First-principles data

ωB97X-D3(BJ) gives the bimolecular gas-phase insertion step SiHCl + NbF5 → Nb(SiHClF)F4 a distance in the product between the formerly bonded Nb and F atoms of 3.58 Å, a Mayer bond index for the cleaved Nb-F bond in the product of 0.00, a length of the newly formed Nb–Si bond in the product of 2.59 Å, a product Mayer bond order for the newly created Nb–Si bond of 0.94, a length of the newly formed Si–F bond in the product of 1.59 Å and a product Mayer bond order for the newly created Si–F bond of 1.14. r2SCAN+rVV10 gives RuCp2 adsorbed on GaN(0001), with H on three in four of the top Ga atoms (coverage 0.95 per nm², intact) (remark: the slab has an unscreened polarization field; a bond of the surface opens) a surface distortion energy of 0.44 eV, a ΔE_def of the adsorbate of 0.33 eV, an interaction energy between the deformed adsorbate and the deformed surface of -1.67 eV and a non-local van der Waals contribution to the adsorption energy of -0.54 eV. LDA on PBEsol geometries predicts that randomly distributed Al vacancies in cubic AlCo (Pm-3m) (defect concentration 6% on the Al sublattice, 2.8 per 100 sites overall, FM starting configuration) has a density of states at the Fermi level of 0.29 states/(eV atom). HSE06 on r2SCAN geometries predicts that a Ga atom (bonded to 4 O; 3.74 Å from the defect) at interstitial H (charge -1; as H on metal; nearest metals Zn at 1.7 Å, Ga at 1.7 Å, Ga at 2.6 Å, Ga at 2.6 Å and Ga at 3.3 Å) in amorphous Ga-Zn oxide (Ga:Zn = 5:1) (remark: such values missed their lab check; a learned potential made the glass; usually not the lowest form at this charge) has a ⁷¹Ga NMR quadrupolar coupling parameter C_Q of 32.3 MHz. DD-PBE0 on HSE06 geometries gives the Pd(Si) defect in zinc-blende GeSi (ordered alloy, q = -1, S = 1/2, approximately C1 symmetry) (remark: not the lowest state that a search found; the ground state is unsure; sensitive to the k-mesh) an integrated spin density summed over all Ge sites of 0.49 electrons, an integrated spin density summed over all Pd sites of 0.21 electrons and an integrated spin density summed over all Si sites of 0.30 electrons. PBEsol on r2SCAN geometries gives nickel impurity atoms dissolved in orthorhombic Si2Ti (Cmcm) (chemical potentials bounded by the elemental phases or spontaneous vacancy formation, competing compounds not considered) (remark: the same calculation in r2SCAN missed its lab check) an activation energy for Ti-vacancy-mediated diffusion at equilibrium under Ti-rich conditions, referenced to the most stable site of 10.43 eV, an equilibrium activation energy for diffusion by the Si vacancy mechanism, relative to its most stable site (Ti-rich limit) of 1.72 eV, an equilibrium activation energy for diffusion by the Ti vacancy mechanism, relative to its most stable site (Si-rich limit) of 5.39 eV and an activation energy for Si-vacancy-mediated diffusion at equilibrium under Si-rich conditions, referenced to the most stable site of 2.73 eV. RPBE on rescaled rev-vdW-DF2 geometries gives substitutional Mn at a lattice site 3.9 Å below the stepped Ru(10-15) surface (remark: the same calculation in rev-vdW-DF2 missed its lab check on pure metals) a substitution energy relative to an isolated Mn atom and bulk Ru of -3.25 eV. r²SCAN gives F atom migration along the coincidence-matched Rh(111)/TiN(111) heterointerface with N-terminated TiN (16:13 heterointerface supercell, azimuthal angle 13.9°, misfit strain of -0.4% and -0.4% accommodated in TiN) (remark: this method missed its lab check; an idealized interface) a migration energy of the F–vacancy pair on Rh sites along [-101] of 1.74 eV and a migration energy of the F–vacancy pair on Rh sites along [1-21] of 1.74 eV. PBE0-D3(BJ) on r2SCAN+rVV10 geometries gives the reaction Ge-Se + HBr → Ge-Br + H-Se of one molecule with one Ge-Se bond in amorphous GeSe2 (at one 2.36 Å bond picked as typical, with the attacked Ge bonded to 4 Se, and the leaving Se to 2 Ge at an angle of 102° to the bond) (remark: barely checked against measurements; a learned potential made the glass; probably about 0.2 eV too low, to judge by coupled cluster on molecules) an energy of the activated complex relative to the free gas and the bare glass of 1.02 eV and an energy barrier relative to the most stable pre-reaction complex at the bond of 0.56 eV. HSE06 on r2SCAN geometries gives cubic diamond (Fd-3m) with 1.56% substitution of C by Al (dopant density 2.8×10²¹ cm⁻³) (periodically doped with neutral impurities, r2SCAN cell parameters from before doping, excluding SOC) (remark: not checked against measurements; unreliable, as the coarse k-mesh may polarize the carriers falsely; its carriers are neither clearly free nor bound) a spin magnetic moment per dopant atom of 0.81 μB, a site-projected magnetic moment of Al of 0.08 μB and a magnetic moment on the nearest neighbors of Al of 0.26 μB. r²SCAN predicts that the S(O) defect in quartz-type GeO2 (spin-polarized, total moment 0 μB at charge state +2 and 1 μB at charge state +1, not the lowest-energy structure but a metastable one at charge state +1) (remark: it has rearranged away from the named sites; the same atoms are lower as another defect; such values missed their lab check) has a structural relaxation energy of the q = +2 state from the atomic positions of the q = +1 state of 1.50 eV, a Huang–Rhys factor in charge state +2, starting from the geometry of charge state +1 of 81, a ħΩ (charge +2, +2/+1 configuration coordinate) of 16 meV, a structural relaxation energy of the q = +1 state from the atomic positions of the q = +2 state of 1.46 eV, a Huang–Rhys factor in charge state +1, starting from the geometry of charge state +2 of 89 and a ħΩ (charge +1, +2/+1 configuration coordinate) of 14 meV. r²SCAN gives the Cr(i) defect in cubic CaF2 (Fm-3m) a Cr–F nearest-neighbour bond length for charge +4 of 1.98 Å, a Cr–F nearest-neighbour bond length for charge +3 of 1.94 Å, a Cr–F nearest-neighbour bond length for charge +2 of 2.03 Å, a Cr–F nearest-neighbour bond length for charge +1 of 2.33 Å, a Cr–F nearest-neighbour bond length for charge -1 of 2.26 Å and a Cr–F nearest-neighbour bond length for charge -3 of 2.29 Å.